With rev-vdW-DF2, we obtain for the band of the torsion of OH bonded to Si (one mode per cell) at the reacting site before the step Hf-O-H* + AlMe3 → Hf-O-AlMe2* + CH4 (earlier: HfCl4 binds at O-H and loses Cl as HCl, then H2O replaces the grafted group's Cl with OH, releasing HCl (three times)) on α-cristobalite SiO₂(101) with a single-silanol density of 4.9 nm⁻² (in-plane cell area of 1.6 nm²) (remark: not checked against measurements) an infrared intensity (per cell, field normal to the surface) of 21 km/mol.